Computed values

r²SCAN+U gives Lu7Cr5O18 (P2_1/c) a calculated density of 8.89 g/cc and an energy above the lowest-energy combination of other phases of 37 meV per atom. DFT (r2SCAN) predicts that CeCoZn (Pnma) has a calculated density of 8.43 g/cc, an energy above the lowest-energy combination of other phases of 13 meV per atom, an E_coh of 3.57 eV atom⁻¹ and a density of states at the Fermi level of 0.81 per eV per atom. DFT (PBE) gives ScVNi2Si2 (Pmn21) a calculated density of 5.53 g/cc, an energy above the lowest-energy combination of other phases of 37 meV per atom, an E_coh of 5.40 eV atom⁻¹ and a density of states at the Fermi level of 0.35 per eV per atom. r²SCAN+U predicts that CoFeF6 (P4_2nm) has a calculated density of 3.85 g/cc.